Calculated properties

formula & system & theory & remark & O 1s binding energy shift in the initial-state approximation, relative to the O mean in the pristine film [eV] \\
\hline
a-InGaZnO₄ model prepared by cooling at 270 K/ps & O atom (neighbours In at 2.18 Å (which has 5 O), In at 2.22 Å (5 O), In at 2.26 Å (6 O), In at 2.27 Å (5 O)), defect-free, quenched sample 8 & DFT-r2SCAN & not checked against measurements; a learned potential made the glass & -0.13 \\